First-principles data

Cs₂Co₂O₅ (R-3m) | HSE06 | Eg (HSE06): 3.00 eV
TiO₂ (titania) (R-3m) | r2SCAN | calculated energy band gap: 2.91 eV; vs measured: TiO2 (anatase, I41/amd): band gap = 3.2 eV (bulk value)
EuPdPt (Imma) | r2SCAN | bulk elastic modulus: 124 GPa
Ra₂BaWO₆ (Fm-3m) | r²SCANh | volume per atom: 17.6 Å³ per atom
LaYN2 (R-3m) | PBE | density: 6.37 g/cm^3 | energy relative to the most stable decomposition products: 45 meV/atom | E_coh: 6.19 eV per atom
HfTi₂N₃Cl₃ (Pmmn) | r²SCAN+rVV10 | magnetic moment: 0.00 μ_B/atom
MgBeSi₂N₄ (Pc) | HSE06 | calculated energy band gap: 6.31 eV
Pb₂O(SO₄) (dilead oxide sulfate) (C2/m) | r2SCAN | calculated energy band gap: 3.61 eV
Sr2AgSi2O7 (P-421m) | r2SCAN | density: 4.20 g/cm^3 | E_coh: 5.62 eV per atom
CaMgPt₂As₂ (P6₃/mmc) | PBE | ΔEf: -0.80 eV per atom
NiCuHg₄ (P4/mmm) | r2SCAN | density: 12.86 g/cm^3 | energy relative to the most stable decomposition products: 88 meV/atom | E_coh: 1.65 eV per atom | electronic density of states at the Fermi level N(EF): 0.32 per eV per atom
SrMg(CO₃)₂ (R32) | HSE06 | magnetic moment: 0.00 μ_B/atom
Cs₂SiTe₃ (C2/m), without spin polarization | PBE | ΔEf: -0.71 eV per atom
MnV₂O₆ (manganese(II) metavanadate) (I4/mmm) | PBE+U | density: 1.58 g/cm^3
Bi₄O₅Se (P2/c), compare: mixture | LDA | LDA-calculated energy gap: 0.72 eV
Ti₂BS (R-3m) | r2SCAN | magnetic moment: 0.00 μ_B/atom